Simulation summary

We ran transition-state theory on r²SCAN+rVV10 on the reaction Si-Si + HF → Si-F + H-Si of one molecule with one Si-Si bond in Si-rich hydrogenated amorphous silicon nitride (a-SiN:H, 13 at.% H, Si52N56H16 supercell) (at one 2.56 Å bond picked for a low transition state, with the attacked Si bonded to 1 H, 2 N and 1 Si, and the leaving Si to 1 N and 3 Si at angles of 89°, 118° and 126° to the bond) (remark: not checked against measurements; the glass is a bond-switching model; other bonds change too; may be several orders of magnitude too high; the highest of 4 saddles; a higher saddle may lie on the way; no tunnelling or back reaction) and found that its common logarithm of the rate constant in s⁻¹ at T = 25 °C, given a molecule neighboring the bond is -1.9 and its log10 of the number of reactions per bond per second at 25 °C when equilibrated with the gas at 1 bar is -1.9.